Calculated properties

Formula & Symmetry & System & lab value & Functional & Remark & Result \\
\hline
Na2(NO3)Cl & P2/c & - & - & r2SCAN+rVV10 & - & orientation-averaged dn/dp 11.70 10⁻³ per GPa; maximum stress-optic constant C 8.4 per TPa; highest AO figure of merit for longitudinal acoustic waves 4.52 10⁻¹⁵ s³/kg; largest Brillouin scattering figure of merit n⁷p²/ρv 138.5 10⁻⁹ m² s/kg \\
InCl$_{3}$ (indium trichloride) & C2/m, #12 & - & - & r2SCAN+rVV10 with independent particles and G0W0's gap & - & ion-clamped dielectric constant within the independent-particle approximation (IPA) 3.09 \\
Pb3MgNb2O9 & Cmmm & - & - & r²SCAN & - & volume 13.1 Å3/atom \\
BaCaCl8 & P2/m & - & - & r2SCAN+rVV10 & - & magnetic moment 0.00 μ_B/atom \\
GaHSiSr & P3m1, #156 & temperature: 600, doping: 20 & - & a relaxation time of 10 fs in r2SCAN with spin-orbit coupling & - & n-type PF_max (600 K, τ = 10 fs) 37.1 μW/(cm K²); maximum p-type power factor at 600 K (τ = 10 fs) 20.2 μW/(cm K²) \\
cubic Hf3N4 & I-43d & temperature: 300, bands: hse06, carriers: electrons, doping: 19 & band gap 1.8 eV (cubic Th3P4 type, nearly direct; spectroscopy combined with theory, soft X-ray spectroscopy) & derived from HSE06 and from r2SCAN's bands fitted to HSE06's (with spin-orbit coupling) & - & calculated E$_{g}$ (with SOC) 1.83 eV \\
P$_{2}$Sn$_{2}$Sr & R$\bar{3}$m, #166 & - & - & r²SCAN & - & ρ 4.91 g/cm^3; ΔE vs. competing phases -21 meV per atom; energy of cohesion 3.62 eV atom⁻¹ \\
Ru$_{7}$Sb$_{3}$Ti$_{5}$ & R3m, #160 & - & - & r²SCAN & the magnetic order is undecided & largest local moment 0.21 μB; saturation magnetisation μ_0M_s 0.03 T; absolute value of the spin polarization at E$_{F}$ 58 %; magnetic energy difference ΔE = E$_{other}$ − E$_{FM}$ (lowest-energy other order) 0.8 meV per magnetic atom \\
Y$_{2}$Pa$_{2}$CH$_{3}$ & P3m1, #156 & - & - & r²SCAN & - & heat of formation -0.47 eV atom⁻¹ \\
Li$_{2}$Se$_{3}$Zn$_{2}$ & R$\bar{3}$m, #166 & - & - & HSE06+D3 & - & heat of formation -1.02 eV atom⁻¹ \\
O$_{6}$ScTaTi & P4$_{2}$nm, #102 & - & - & r²SCAN & without LO-TO splitting & maximum zone-center phonon frequency (no LO-TO splitting) 841 1/cm \\
TiO(SO$_{4}$) (titanium oxide sulfate) & Cmc2$_{1}$, #36 & - & - & r2SCAN+D4 & - & lowest optical phonon frequency ω$_{opt}$(Γ) 88 1/cm; highest zone-centre vibrational wavenumber excluding the longitudinal-optical (LO) shift 1215 1/cm \\